Calculated properties

Formula	Space group	Case	Functional	Result
orthorhombic Ti7In	Cmmm, no. 65	at 3 GPa	PBEsol+DMFT	maximum long-time d-shell magnetic moment in the paramagnetic phase 0.348 Bohr magnetons; largest instantaneous d-electron local moment 1.696 Bohr magnetons; quasiparticle mass enhancement 1.270
orthorhombic Hf4TiMo	Amm2, no. 38	-	HSE12s	calculated energy gap 0.00 eV
rhombohedral SrBi2NbO6	R3, no. 146	-	DFT (PBEsol)	ΔE_f -2.04 eV/atom
tetragonal In3GaAs4	I4/mmm, no. 139	at 2 GPa	DFT (PBEsol)	atomic volume 21.2 A^3/atom
tetragonal PtPd5As	P4/mmm, no. 123	(001)-plane biaxial strain: +0.75%	r2SCAN meta-GGA	unit-cell edge length a 3.989 Å; unit cell dimension c 6.947 Å; mass per unit volume 12.05 g/cc; avg. NN distance r_NN 2.579 Å; min. As–1NN distance 2.482 Å; distance from arsenic to the furthest atom in its first coordination sphere 2.482 Å
SrMg6Al2	P4/mmm	+0.75% biaxial strain in the (001) plane	DFT-LDA	electronic density of states near the Fermi level (within about 0.2 eV) 0.400 states/eV per atom
tetragonal Y4HfRh5	P4/mmm, no. 123	-	HSE06 hybrid DFT	electronic density of states near the Fermi level (within about 0.2 eV) 0.283 states/eV per atom
tetragonal Rb2SeCl4Br2	I4/mmm, no. 139	-	RS-DDH	calculated energy gap 3.74 eV
orthorhombic V5CdC2	Immm, no. 71	-	r2SCAN meta-GGA	atomic volume 11.9 A^3/atom
tetragonal Pd2CuGa	P4/mmm, no. 123	-	MGGAC	electronic density of states near the Fermi level (within about 0.2 eV) 0.188 states/eV per atom; average electron speed at the Fermi level 6.355 10⁵ m/s
tetragonal CdSiN2	I-42d, no. 122	(001)-plane biaxial strain: +1.2%	HSE06+BSE	refractive index at 589 nm including excitonic effects 2.397
tetragonal Mg3Pd4Al	I4/mmm, no. 139	-	HSE06 hybrid DFT	atomic volume 15.4 A^3/atom
monoclinic C22F14	P2_1/c, no. 14	-	r2SCAN+rVV10	conduction-band effective mass 1.85 m₀
orthorhombic CaSc2O4	Pnma, no. 62	at 20 GPa	DFT (PBEsol)	calculated energy gap 3.27 eV
GdSn	Pm-3m	-	HSE06 hybrid DFT	calculated energy gap 0.00 eV
rhombohedral VGaO2	R-3m, no. 166	-	r2SCAN+rVV10	electronic density of states near the Fermi level (within about 0.2 eV) 0.649 states/eV per atom; average electron speed at the Fermi level 3.045 10⁵ m/s